First-principles data

defect chalcopyrite zinc gallium sulfide (I-4) was studied in DFT (PBE), where its volume equals 21.6 Å³ per atom.

Within r²SCAN+rVV10, C2TiW (R-3m) is found to have a density of 10.47 g/cm³, an energy above competing phases of 93 meV/atom, a cohesive energy of 7.71 eV/atom and a states at Fermi level of 0.28 per eV per atom.